compound; space group; system; functional; remark; result
W; Im-3m; ordered alloy with Nb on 1 of 16 W sites, neutral W15Nb cell of symmetry Pm-3m, in tension along [100], other stresses relaxed; RPBE; -; "σ_true (tension, ε = 1%) 3.82 GPa; σ_true (tension, ε = 2.5%) 9.13 GPa; σ_true (tension, ε = 5%) 16.4 GPa; σ_true (tension, ε = 7.5%) 22.1 GPa; σ_true (tension, ε = 10%) 25.7 GPa; σ_true (tension, ε = 12.5%) 27.1 GPa"
Ru; Fm-3m; under a constant hydrostatic tension of 2 GPa, in tension along [100], other stresses relaxed, stress and strain counted from the hydrostatic state; r2SCAN; past the first instability in r2SCAN; "σ_true (tension, ε = 7.5%) 23.9 GPa; σ_true (tension, ε = 10%) 30.7 GPa; σ_true (tension, ε = 12.5%) 36.7 GPa; σ_true (tension, ε = 15%) 41.6 GPa; σ_true (tension, ε = 17.5%) 45.1 GPa; σ_true (tension, ε = 20%) 47.1 GPa"
VAl3; I4/mmm; D022 structure, in tension along [110], other stresses relaxed; PBEsol; -; "σ_true (tension, ε = 15%) 23.3 GPa; σ_true (tension, ε = 17.5%) 24.1 GPa; σ_true (tension, ε = 20%) 24.0 GPa; σ_true (tension, ε = 22.5%) 22.5 GPa"
SiC; F-43m; in uniaxial strain normal to (111), lateral lattice held; RPBE; -; "σ_true (tension, ε = 1.2%) 6.06 GPa; σ_true (tension, ε = 3%) 14.4 GPa; σ_true (tension, ε = 6%) 26.3 GPa; σ_true (tension, ε = 9%) 35.3 GPa; σ_true (tension, ε = 12%) 41.0 GPa; σ_true (tension, ε = 15%) 42.5 GPa"
CdTe; F-43m; in uniaxial strain normal to (100), lateral lattice held; PBEsol; past the first instability in r2SCAN; "σ_true (tension, ε = 45%) 11.5 GPa; σ_true (tension, ε = 48%) 11.6 GPa; σ_true (tension, ε = 51%) 11.5 GPa; σ_true (tension, ε = 54%) 11.4 GPa; σ_true (tension, ε = 57%) 11.2 GPa"
RuSi; Pm-3m; in tension along [211], other stresses relaxed; PBEsol; past the first instability in r2SCAN; "σ_true (tension, ε = 7.5%) 16.0 GPa; σ_true (tension, ε = 10%) 19.2 GPa; σ_true (tension, ε = 12.5%) 21.2 GPa; σ_true (tension, ε = 15%) 22.5 GPa; σ_true (tension, ε = 17.5%) 23.3 GPa; σ_true (tension, ε = 20%) 23.4 GPa"
NbAl3; I4/mmm; D022 structure, in uniaxial strain normal to (100), lateral lattice held; RPBE; -; "σ_true (tension, ε = 1.2%) 2.78 GPa; σ_true (tension, ε = 3%) 6.67 GPa; σ_true (tension, ε = 6%) 12.4 GPa; σ_true (tension, ε = 9%) 17.2 GPa; σ_true (tension, ε = 12%) 21.0 GPa; σ_true (tension, ε = 15%) 24.0 GPa"